Simulation summary

Q: What does transition-state theory on ωB97M(2)//PBE0-D3(BJ) with Lindemann falloff give for the gas-phase reaction Al(CH3CH2CH2CH2)(CH3)2 → Al(C2H5)(CH3)2 + C2H4 (remark: the same calculation in ωB97M-V missed its lab check on main-group rates)?
A: The log10 of the rate constant in s⁻¹ at 300 °C in 100 Pa of N₂ is -2.6.

Task: estimate the r2SCAN + T-matrix and Boltzmann transport result for a Mg-on-Si substitution in 4H-SiC (4H structure, k site of the Si sublattice, defect charge -2, 1e20 defects per cm³, phonon-carrier scattering excluded, isotropic average) (remark: this method missed its lab check on dopants that give free carriers; the defect's scattering is probably a little low).
Answer: drop in κ_lat at room temperature 30 % and increase in thermal resistivity at room temperature 1.0 m K/kW